Simulation summary

| Compound | Space group | System | Functional | Remark | net unpaired spin on all hafnium atoms combined [electrons] | net unpaired spin on all oxygen atoms combined [electrons] | net unpaired spin on all silicon atoms combined [electrons] |
|---|---|---|---|---|---|---|---|
| HfO2 | Pca21 | Si on Hf's site, charge +1, spin 1/2, about C1 symmetry | r²SCAN on HSE06 geometries | the electron may be partly the host's own | -0.01 | 1.03 | -0.01 |